Computed values

According to rVV10, GeSb2SeTe3 (R3m, rhombohedral) (-1% biaxial strain in the (0001) plane) has a V/N of 31.0 A^3/atom.